Simulation summary

r²SCAN+rVV10 predicts that NH3 adsorbed on β-Si3N4(0001) with 6.0 F and 6.0 NH per nm² (coverage 0.67 per nm², intact) (remark: not checked against measurements) has an adsorption energy (negative if bound) of -0.44 eV.

vdW-DF2 gives HfCp(NMe2)3 adsorbed on bare RuO2(110) (undissociated, 0.85 molecules/nm²) (remark: the same calculation in r2SCAN+rVV10 missed its lab check; at best metastable, as a reacted form is lower in r2SCAN+rVV10) an adsorption energy (negative if bound) of -1.67 eV.

r²SCAN+rVV10 predicts that BF₃ on α-cristobalite SiO₂ (101) with 4.9 CH₃ groups bonded to Si per square nanometre (undissociated, 0.61 molecules/nm²) (remark: not checked against measurements) has an adsorption energy (negative if bound) of -0.28 eV.

rev-vdW-DF2//r²SCAN+rVV10 predicts that H₂O adsorbed at aminated monoclinic HfO₂(001) (bridging NH₂: 3.8 nm⁻², bridging OH: 3.8 nm⁻²) (undissociated, 0.95 molecules/nm²) (remark: not checked against measurements; the surface is metastable, as it has a lower form; at best metastable, as a reacted form is lower in r2SCAN+rVV10) has an adsorption energy (negative if bound) of -0.73 eV.

rev-vdW-DF2 gives NO adsorbed on θ-CuAl₂(001) with Al termination (remark: this method missed its lab check; some starts fell apart, so it may be short-lived) an adsorption energy E_ads (negative = bound) of -3.35 eV and an E_f [NH₃(g)/H₂O(g)/H₂(g) reference] of 0.86 eV.

RPBE gives CH₃ on the bare CoSi₂(111) surface, terminated by a complete Si-Co-Si trilayer (undissociated, 0.91 molecules/nm²) (remark: not checked against measurements) an adsorption energy (negative if bound) of -2.06 eV.

RPBE-D3//r²SCAN+rVV10 gives NF3 adsorbed on Ge(100)-(2×1), with one Cl on each dimer atom (coverage 0.78 per nm², intact) (remark: not checked against measurements; at best metastable, as a reacted form is lower in r2SCAN+rVV10) an adsorption energy (negative if bound) of -0.07 eV.

rev-vdW-DF2//r²SCAN+rVV10 predicts that CoCp2 adsorbed on hydroxylated rutile SnO2(110), with 4.7 terminal OH and 4.7 bridging OH per nm² (undissociated, 0.78 molecules/nm²) (remark: not checked against measurements; a self-trapped state could be lower; the gap nearly closes, so it's sensitive to the cell and method; depends on the slab's thickness) has an adsorption energy (negative if bound) of -1.57 eV.

RPBE-D3//r²SCAN+rVV10 predicts that ZrCl₄ adsorbate on a fluorinated α-Al₂O₃(0001) slab, 15.3 bridging F atoms/nm² (undissociated, 0.73 molecules/nm²) (remark: not checked against measurements) has an adsorption energy (negative if bound) of -0.39 eV.

RPBE//rev-vdW-DF2 predicts that the CH₄ adsorbate on the Si termination of TiSi(210) (axis convention b < c < a) (remark: the same calculation in rev-vdW-DF2 missed its lab check) has an adsorption energy E_ads (negative = bound) of 0.12 eV.

RPBE//rev-vdW-DF2 predicts that AlHF2 adsorbed on W(110) (remark: the same calculation in rev-vdW-DF2 missed its lab check) has an adsorption energy E_ads (negative = bound) of -1.95 eV and an E_f [reference phases: Al(s), HF(g), H₂(g)] of -4.03 eV.

r²SCAN+rVV10 gives SiF₄ on an initially clean (100) surface of TiN (undissociated, 0.86 molecules/nm²) (remark: this method missed its lab check) an adsorption energy (negative if bound) of -1.81 eV.

optB88-vdW//rev-vdW-DF2 predicts that TaBr5 adsorbed on Al-terminated Al3Ta(110) (remark: the same calculation in rev-vdW-DF2 missed its lab check) has an adsorption energy E_ads (negative = bound) of -2.37 eV and an E_f [reference phases: Ta(s), HBr(g), H₂(g)] of -6.65 eV.

RPBE//rev-vdW-DF2 gives CH₂NH adsorbate on PtSi(011) with Si termination, indexed with axes b < a < c (remark: the same calculation in rev-vdW-DF2 missed its lab check) an adsorption energy E_ads (negative = bound) of -1.48 eV and an E_f [CH₄(g)/NH₃(g)/H₂(g) reference] of 0.98 eV.

vdW-DF2 gives octafluorocyclobutane adsorbed on Ru(0001), with a quarter layer of O in hcp hollows (2×2) (coverage 0.99 per nm², intact) (remark: not checked against measurements) an adsorption energy (negative if bound) of -0.36 eV.

r²SCAN+rVV10//rev-vdW-DF2 gives RuF4 adsorbed on Ru/Si-terminated CsCl-type RuSi(110) (remark: the same calculation in rev-vdW-DF2 missed its lab check) an adsorption energy E_ads (negative = bound) of -3.48 eV and an E_f [reference phases: Ru(s), HF(g), H₂(g)] of 0.09 eV.

RPBE-D3//r²SCAN+rVV10 gives BF₃ on the bare p(2×2)-reconstructed Si(100) surface with buckled dimers (undissociated, 0.85 molecules/nm²) (remark: the same calculation in r2SCAN+rVV10 missed its lab check; at best metastable, as a reacted form is lower in r2SCAN+rVV10) an adsorption energy (negative if bound) of -0.21 eV.

rev-vdW-DF2 predicts that CH3CCH adsorbed on Mo/N-terminated β-Mo2N(001) (remark: this method missed its lab check) has an adsorption energy E_ads (negative = bound) of -2.80 eV and a formation energy relative to CH₄(g) and H₂(g) of 2.03 eV.

RPBE//rev-vdW-DF2 predicts that MoOBr_ad on the Si termination of tetragonal MoSi₂(112) already bearing O adatoms at an areal density of 12.1 nm⁻² (1.24 nm² surface supercell) (remark: the same calculation in rev-vdW-DF2 missed its lab check on clean surfaces; the surface itself rearranges; the layer rearranges into a higher form than its reference, and a lower one may exist; the layer has a lower arrangement that the search missed; may include a further rebuilding of the surface) has an adsorption energy E_ads (negative = bound) of -2.45 eV and a weakening of adsorption relative to the clean surface (positive if weaker) of 2.16 eV.

HSE06-D3//r²SCAN+rVV10 predicts that C₂H₄ on the fluorinated β-Ga₂O₃(010) surface carrying 2.9 terminal and 8.7 bridging F atoms per nm² (undissociated, 0.73 molecules/nm²) (remark: not checked against measurements; the surface is metastable, as it has a lower form; a bond of the surface opens) has an adsorption energy (negative if bound) of -0.74 eV.

optB88-vdW//rev-vdW-DF2 predicts that CH₃C(CH₃)O* on Cu(111) (remark: the same calculation in rev-vdW-DF2 missed its lab check) has an adsorption energy E_ads (negative = bound) of -0.52 eV and an E_f [CH₄(g)/H₂O(g)/H₂(g) reference] of 2.30 eV.

RPBE//rev-vdW-DF2 predicts that C₂H₄* on Co(0001) (remark: the same calculation in rev-vdW-DF2 missed its lab check) has an adsorption energy E_ads (negative = bound) of -0.28 eV and a formation energy relative to CH₄(g) and H₂(g) of 2.15 eV.

r²SCAN+rVV10 predicts that trisilylamine adsorbed on Mo(110), with half a layer of O in threefold hollows (2×1) (undissociated, 0.89 molecules/nm²) (remark: not checked against measurements; at best metastable, as a reacted form is lower in r2SCAN+rVV10) has an adsorption energy (negative if bound) of -1.04 eV.

r²SCAN+rVV10 predicts that NH₂ on an initially clean (111) surface of Cu₂O (undissociated, 0.81 molecules/nm²) (remark: not checked against measurements; distant slab atoms move, so it may depend on the cell's size; the surface is metastable, as it has a lower form) has an adsorption energy (negative if bound) of -2.85 eV.

ωB97M-V//r²SCAN+rVV10 predicts that H₂ on an initially clean (100) surface of MgO (undissociated, 0.71 molecules/nm²) has an adsorption energy (negative if bound) of -0.09 eV.

rev-vdW-DF2 gives Al/Sc-terminated Al₃Sc(111) with adsorbed CH₃CCH (remark: this method missed its lab check) an adsorption energy E_ads (negative = bound) of -2.22 eV and a formation energy relative to CH₄(g) and H₂(g) of 2.61 eV.

ωB97M-V//r²SCAN+rVV10 gives atomic H adsorbed on fluorinated bixbyite Y2O3(111), with 3.1 bridging F per nm² (coverage 0.52 per nm²) (remark: not checked against measurements) an adsorption energy (negative if bound) of -0.97 eV and a ΔE_ads relative to ½ H₂(g) of 1.38 eV.

rev-vdW-DF2 gives clean C54-TiSi₂(001) with adsorbed SiBr₄ (undissociated, 0.64 molecules/nm²) (remark: not checked against measurements; partly dissociated, with a bond stretched by over 18%; the thin slab distorts; the surface is metastable, as it has a lower form; at best metastable, as a reacted form is lower in r2SCAN+rVV10) an adsorption energy (negative if bound) of -3.12 eV.

ωB97M-V//r²SCAN+rVV10 gives CoCp(CO)2 adsorbed on bare amorphous InGaZnO4 (undissociated, 0.86 molecules/nm²) (remark: not checked against measurements; one small patch, and a learned potential made the glass; a bond of the surface opens) an adsorption energy (negative if bound) of -2.34 eV.

rev-vdW-DF2 gives SiH₃N(C(CH₃)(NCH₃))(CH₃) on Si-terminated NiSi₂(111) (remark: this method missed its lab check) an adsorption energy E_ads (negative = bound) of -1.09 eV and a ΔE_form (ref. CH₄(g), NH₃(g), SiH₄(g), H₂(g)) of 3.18 eV.

RPBE-D3//r²SCAN+rVV10 gives AlCl₃ adsorbate on a fluorinated anatase TiO₂(101) slab with 5.2 nm⁻² terminal F and 5.2 nm⁻² bridging F (undissociated, 0.86 molecules/nm²) (remark: not checked against measurements; counts from the monomer, though the vapour can be largely dimers) an adsorption energy (negative if bound) of -0.77 eV.

HSE06-D3//r²SCAN+rVV10 predicts that HCOOH on fluorinated wurtzite ZnO(10-10) with 11.9 F/nm² (undissociated, 0.75 molecules/nm²) (remark: not checked against measurements; the surface is metastable, as it has a lower form; at best metastable, as a reacted form is lower in r2SCAN+rVV10) has an adsorption energy (negative if bound) of -1.03 eV.